Computed values

crystal	symmetry	case	method	remark	result
surface-hydroxylated α-Al₂O₃(0001) with bridge-bonded OH at an areal density of 15.3 nm⁻²	-	gain peak (mostly the O-H stretch of weakly hydrogen-bonded OH bonded to two Al) in the infrared difference spectrum (after less before, reacting groups only, field normal to the surface, 20 cm-1 line width) of the step O-H* + MoCl5 → O-MoCl4* + HCl, 1.4 nm² cell	r2SCAN+rVV10	not checked against measurements; the product may have lower forms	infrared intensity gained (per cell, as that of one line of the same height) 230 km/mol
amorphous indium gallium zinc oxide with an atomic ratio of In:Ga:Zn = 10:1:1	-	O atom (bonded to 4 In; 2.65 Å from the defect) at interstitial H (charge -1; as H on metal; nearest metals In at 1.9 Å, In at 2.2 Å, In at 2.6 Å, In at 3.2 Å and In at 3.3 Å)	LAK on r2SCAN geometries	such values missed their lab check; a learned potential made the glass; usually not the lowest form at this charge	quadrupole coupling C_Q of ¹⁷O 1.04 MHz
YAG (Y₃Al₅O₁₂)	Ia3̄d, #230	Ga_Y	HSE06	-	distance from the Ga atom to its nearest neighbour, O (charge 0) 2.04 Å; displacement of the Ga atom from the lattice site (charge 0) 0.51 Å; distance from the Ga atom to its nearest neighbour, O (charge -2) 2.48 Å; displacement of the Ga atom from the lattice site (charge -2) 0.01 Å
bcc Mo(110) / 4 atomic planes of hcp Ti(0001) / bcc W(110) junction	-	listed from the bottom up, matched at 15:14:15 surface cells, strained by up to 1.2%, close-packed rows parallel	r2SCAN	an idealized interface	interlayer spacing (between the lower Mo and the Ti) 2.28 Å; shortest Mo-Ti distance (between the lower Mo and the Ti) 2.65 Å
gas-phase reaction HfCl4 + cyclo[OSiH2OSiH2OSiH2OSiH2] → Hf(OSiH2OSiH2OSiH2OSiH2Cl)Cl3	-	second reactant: a molecular model of a siloxane ring of four Si; surface modeled: silica	PW6B95-D3(BJ)//ωB97X-D3(BJ)	not checked against measurements; another of the model's groups binds in the highest saddle, which may lie too low	activation enthalpy at 298 K (from separated reactants, singlet path) 12.0 kJ/mol
oxygen vacancy (V_O) close to the interface between amorphous HfO₂ and amorphous InGaZn₄O₇	-	2.0 Å into the amorphous InGaZn4O7 from interface 2, at a site bonded to 1 Ga + 1 In + 2 Zn	TASK	one site in one model; shallow levels aren't counted; the defect moves or rebonds away from this site; includes a wider rearrangement of the stack; a lower structure may be missing	stable charge with the Fermi level at the VBM of amorphous InGaZn4O7 2 e; stable charge with the Fermi level at the CBM of amorphous InGaZn4O7 0.00 e
unsupported (101) slab of rutile TiO₂ (space group P42/mnm) containing 10 cation layers	-	bare	r2SCAN+rVV10	not checked against measurements	mean bond length of O bound to 2 cations (at the surface) 1.84 Å; mean Bader charge of O bound to 2 cations (at the surface) -1.10 e; mean bond length of O bound to 3 cations (at the surface) 2.01 Å; mean Bader charge of O bound to 3 cations (at the surface) -1.22 e
gaseous Re(OH)3⁺	-	quartet, cation of: trihydroxorhenium	ωB97X-D3(BJ)	a ground state's spin is unsure	zero-point energy 1.093 eV; lowest harmonic wavenumber 150 cm-1; highest harmonic wavenumber 3788 cm-1
gas-phase dissociative ionization e⁻ + SiMe(NC4H8) → SiMe⁺ + NC4H8 + 2 e⁻	-	ligand: pyrrolidino	r2SCAN-D4//ωB97X-D3(BJ)	not checked against measurements	thermochemical threshold energy at 0 K 10.91 eV
amorphous WO₃ with 4.1 OH/nm² (model of the native oxide on W)	-	reaction O-H* + MoO2Cl2 → O-MoOCl2(OH)*, 1.46 nm² cell, gas at 10 Pa	transition-state theory on rev-vdW-DF2//r2SCAN+rVV10	this method missed its lab check on sticking probabilities; one patch of a glass that a learned potential made; with estimated vibrations	log10 of the rate constant of the reaction from the adsorbed state in s⁻¹ (250 °C) 11.1
antipolar Pbca ZrO₂ co-doped with 12.5% Gd and 6.25% Ti on the cation sublattice and charge-compensated by 3.12% vacancies on the O sublattice	-	stress-free, one quasi-random Zr26Gd4Ti2O62 cell	PBEsol	not checked against measurements; the polar phase is strongly distorted	energy relative to the polar Pca21 phase 3.2 meV per formula unit
Cu (fcc) sigma-3 (111)[11̄0] symmetric tilt grain boundary containing F	-	one solute atom per 0.66 nm²	RPBE	only its sign in r2SCAN was checked against measurements	Rice-Wang change in the work of separation per solute atom (negative if embrittling) (solute at its most stable site on either fracture surface) -2.23 eV
initially bare Si0.5Ge0.5(100), with buckled dimers (p(2×2)), after adsorbing 4.9 HF per nm²	-	1.23 nm² cell	r2SCAN+rVV10	a rebuilt layer, which a real surface needn't reach; one random arrangement of the alloy	number of broken back bonds in the cell 8
SiBrCH₃(ads) on TiSi₂(021) (C49 structure, Si termination, a < c < b)	-	-	r2SCAN+rVV10//rev-vdW-DF2	the same calculation in rev-vdW-DF2 missed its lab check; some starts fell apart, so it may be short-lived	formation energy (against CH4(g), SiH4(g), HBr(g) and H2(g)) -1.48 eV
the aqueous oxidation of the In-N bond of In(OH)2(H2O)-NH2 (a cluster model of InN) by Br2	-	3 further explicit waters, etchant at 1 mol/L, multistep oxidation	ωB97M-V/SMD//B3LYP-D4	this method missed its lab check; includes the metal's uptake of water; the metal may hold too few waters	electronic energy of the first intermediate relative to the separated reactants (with the bond whole and no new group other than water on the metal) -82.1 kJ/mol; electronic energy of the second intermediate relative to the separated reactants (with the bond whole and no new group other than water on the metal after the oxidant has split) -110.3 kJ/mol; electronic energy of the third transition state relative to the separated reactants (In-Br forms) -90.9 kJ/mol; electronic energy of the third intermediate relative to the separated reactants (with the bond whole and a new group other than water on the metal after the oxidant has split) -124.7 kJ/mol; electronic energy of the fourth transition state relative to the separated reactants (In-N breaks) -88.9 kJ/mol; electronic energy of the product complex relative to the separated reactants -149.8 kJ/mol
MnP-type NiSi	Pnma, #62	Be_Ni	RPBE	not checked against measurements	relaxation volume -0.4 Å³; slope of the formation energy with tensile biaxial strain in the (001) plane -30 meV/%; slope of the formation energy with tensile strain under uniaxial stress along [100] 19 meV/%